Crystal, Space group, Case, Functional, Remark, Density of states within about 0.4 eV of the Fermi level [states/eV per atom]
calcium tin phosphide Ca₄SnP, P4/mmm, -, r2SCAN+SOC, -, 0.355
Hf₄C₃Sb, P6₃/mmc, -, HSE, doubtful, 0.295
Nb-Co-Al compound NbCoAl₅, P4/mmm, -, LDA (VWN), -, 0.507
Ca-Hf-Ir compound CaHf₂Ir₂, I4/mmm, "Zr_Hf, 1 out of 10", DFT-LDA, -, 0.609